Calculated properties

crystal  case  method  remark  result
Si(100)-(2×1), with one F on each dimer atom  etch step (*Ge)(*Si)(*SiF)SiF + F(g) → (*Ge)(*SiF)SiF2 + *Si• (F• breaking the Si-Si back bond; Ge in place of one of the site's Si neighbours), 1.18 nm² cell  r2SCAN+rVV10  its k-points omit Γ, so the gap may be too wide  highest occupied level of the slab (before the step, relative to vacuum) -6.74 eV; lowest unoccupied level of the slab (before the step, relative to vacuum) -5.31 eV; highest occupied level of the slab (after the step, with any gaseous product gone, relative to vacuum) -6.41 eV; lowest unoccupied level of the slab (after the step, with any gaseous product gone, relative to vacuum) -5.72 eV
α-cristobalite SiO₂(101) slab with 4.9 single Si–OH groups per square nanometer of surface  reaction O-WF5* + Me2NNH2 → O-WF4(NHNMe2)* + HF (co-reactant's ligand exchange; following O-H* + WF6 → O-WF5* + HF; the grafted W is bonded to one O of the surface), in-plane supercell area of 1.63 nm²  r2SCAN+rVV10  -  highest occupied level of the slab (before the step, relative to vacuum) -8.51 eV; lowest unoccupied level of the slab (before the step, relative to vacuum) -5.16 eV; change in the cell's outward dipole (at the transition state, from the surface before the step) 0.15 e Å
Ge(111), with one H on each top Ge atom  etch step (*Ge)SiH(OH)2 + HF(g) + H2O(g) → *GeH + H2O(g) + SiHF(OH)2(g) (HF breaking the last Si-Ge back bond, with H2O as the proton's relay), 1.25 nm² cell  r2SCAN+rVV10  its k-points omit Γ, so the gap may be too wide  highest occupied level of the slab (before the step, relative to vacuum) -5.02 eV; lowest unoccupied level of the slab (before the step, relative to vacuum) -3.53 eV; highest occupied level of the slab (after the step, with any gaseous product gone, relative to vacuum) -4.69 eV; lowest unoccupied level of the slab (after the step, with any gaseous product gone, relative to vacuum) -3.20 eV
hydroxylated monoclinic ZrO2(-111), with 4.5 bridging OH per nm²  reaction O-H* + AlCl3 → O-AlCl2* + HCl (first ligand exchange), 1.33 nm² cell  r2SCAN+rVV10  -  highest occupied level of the slab (before the step, relative to vacuum) -6.53 eV; lowest unoccupied level of the slab (before the step, relative to vacuum) -2.10 eV; highest occupied level of the slab (after the step, with any gaseous product gone, relative to vacuum) -7.02 eV; lowest unoccupied level of the slab (after the step, with any gaseous product gone, relative to vacuum) -2.64 eV
monoclinic HfO₂(1̄11) bearing 2.3 terminal OH and 2.3 bridging OH per nm² (hydroxylated)  reaction OH* + NH3 → NH2* + H2O (surface group's replacement), in-plane supercell area of 1.31 nm²  r2SCAN+rVV10  -  highest occupied level of the slab (before the step, relative to vacuum) -7.02 eV; lowest unoccupied level of the slab (before the step, relative to vacuum) -2.18 eV; highest occupied level of the slab (after the step, with any gaseous product gone, relative to vacuum) -5.67 eV; lowest unoccupied level of the slab (after the step, with any gaseous product gone, relative to vacuum) -1.92 eV
bare AlN(10-10)  etch step CF3I(g) → CF2 (on 1 Al) + F (on 1 Al) + I (on 1 Al), where the CF2 is held only through its F, with no bond from its C to the surface (CF3I breaking its C-I bond), 0.93 nm² cell  r2SCAN+rVV10  -  highest occupied level of the slab (before the step, relative to vacuum) -5.84 eV; lowest unoccupied level of the slab (before the step, relative to vacuum) -2.73 eV; change in the cell's outward dipole (at the transition state, from the surface before the step) 0.12 e Å
bare β-Si3N4(0001)  reaction BCl3 → BCl2* + Cl* (dissociative adsorption), 1.50 nm² cell  r2SCAN+rVV10  -  highest occupied level of the slab (before the step, relative to vacuum) -6.21 eV; lowest unoccupied level of the slab (before the step, relative to vacuum) -3.34 eV; change in the cell's outward dipole (with the products adsorbed, from the surface before the step) 0.24 e Å